First-principles data

Within r2SCAN, Al4MoW3B4 (Pmm2) is found to have a net moment of 0.00 μB/atom.
Within Meep, on r²SCAN with the gap of HSE06, BiCdO2Cl (Pnma) is found to have a wire-grid extinction ratio at 193 nm of 29.8 dB and a wire-grid transmittance at 193 nm of 31 %.